Calculated properties

r2SCAN+rVV10 gives a free-standing (101) film of 7 cation layers cut from rutile (P42/mnm) SnO2 (bare) (remark: not checked against measurements) a tensile surface stress along the 4.75 Å in-plane lattice vector (compression negative) of 2.93 N/m, a diagonal component of the surface stress tensor perpendicular to the 4.75 Å lattice vector (tension taken as positive) of 3.19 N/m and a magnitude of the surface shear stress along the 4.75 Å cell edge of 0.00 N/m.